Simulation summary

PBEsol on r2SCAN geometries gives vacancy-assisted rhenium migration in zirconium in P6_3/mmc (substitutional on the Zr site, paired with V_Zr) (remark: the same calculation in r2SCAN missed its lab check on differences between solutes) an activation energy of diffusion with equilibrium vacancies of 2.94 eV and an activation energy of diffusion at a fixed vacancy concentration of 0.76 eV. hybrid DFT (HSE06) predicts that Ir_Ti in antiferrodistortive strontium titanium trioxide (charge +1, spin 1, about C1 symmetry, nucleus: O with 1 Ir at 1.89 Å, 1 Ti at 2.11 Å and 3 Sr at 2.68 to 2.79 Å, 1.89 Å from the atom with the most spin) (remark: some of the distortion may be the host's own) has a principal ¹⁷O hyperfine value (smallest in size) of 11.9 MHz, a principal ¹⁷O hyperfine value (middle in size) of -20.2 MHz, a principal ¹⁷O hyperfine value (largest in size) of -20.7 MHz and a core-polarization part of the isotropic ¹⁷O hyperfine coupling of 17.2 MHz. harmonic transition-state theory on rev-vdW-DF2 predicts that Si3H8* → SiH3SiH2SiH2* + H* over Si-terminated tetragonal WSi2(112) in the presence of 9.6 CO per nm² (surface cell area 1.24 nm²) (remark: this method missed its lab check on clean surfaces' barriers; the layer has a lower arrangement that the search missed; the surface itself rearranges; counts from the reactant's rearranged layer; the top may be too high, as its layer is in a higher form than the reactant's; the search may have missed a lower arrangement of the layer; may include a further rebuilding of the surface; the layer is metastable; only an estimate, as no saddle converged) has a log10 of the reaction probability per collision from the gas (300 °C, if the layer doesn't block it) of -13.5. r2SCAN+rVV10//rev-vdW-DF2 predicts that SiH2I2 adsorbed on Si-terminated IrSi(011) (axes b < a < c) precovered with 4.4 PF3 per nm² (surface cell area 1.57 nm²) (remark: the same calculation in rev-vdW-DF2 missed its lab check on clean surfaces; an adsorbed state may be short-lived; it may split as it lands; it binds differently on the clean surface) has a change in adsorption energy from the clean surface (positive if weaker) of 0.43 eV. r2SCAN on HSE06 geometries predicts that the F_O–H_i pair in alpha-quartz germanium(IV) oxide (charge +1, spin 1/2, about C1 symmetry, nucleus: O with 2 Ge at 1.74 to 1.76 Å, 3.24 Å from the atom with the most spin) (remark: this charge is never the stable one; in a test radical the isotropic part was over 25% off the all-electron value) has an isotropic ¹⁷O hyperfine coupling a of -12.4 MHz and an axial ¹⁷O hyperfine coupling b (A∥ = a + 2b) of -2.42 MHz. hybrid DFT (HSE06) predicts that interstitial H in non-crystalline In-Y oxide of metal ratio In:Y = 5:1 (remark: a learned potential made the glass; not checked against measurements) has a standard deviation over sites of the lowest single-hop barrier (charge +1, the proton moves to another O) of 0.25 eV. DFT (r2SCAN) predicts that the V_C-H complex near the interface of SiO2 on polar 4H-SiC faces (d = 3.8 Å into 4H-SiC, interface 1: SiO2/Si-face 4H-SiC(0001)) (remark: one site in one model; a metastable level in HSE06; the same calculation in HSE06 missed its lab check) has a transition level above valence band of 4H-SiC (+3/+2) of 0.22 eV and a transition level above valence band of 4H-SiC (+2/+1) of 0.21 eV. r2SCAN on HSE06 geometries gives interstitial O next to interstitial O in HfO2 in Pca21 (charge -1, spin 1/2, about C1 symmetry, nucleus: O with 1 O at 1.43 Å and 3 Hf at 2.08 to 2.69 Å, part of the defect, 3.0 Å from the atom with the most spin) (remark: this charge is never the stable one; the electron may be partly the host's own) a quadrupole coupling eQVzz/h of ¹⁷O of -17.4 MHz and a net spin on the atom (in its Voronoi cell) of 0.000 electrons.